Computed values

Fe3NiB2 (Fmm2, No. 42) by PBE -> net moment 1.05 μB per atom